We ran DFT (r2SCAN) on orthorhombic SnAlCuS4 [Imma, #74] and found that its electron effective mass along [001] is 0.60 mₑ, its electron effective mass along [100] is 0.72 mₑ and its electron mass parallel to the b-axis is 0.99 mₑ. When triclinic C13H7ClN2O2 [P-1, #2] is calculated with r²SCAN+rVV10, the effective electron mass along a direction 13° from [010] is 2.6 mₑ and the electron effective mass me* at 12° from a is 14 mₑ.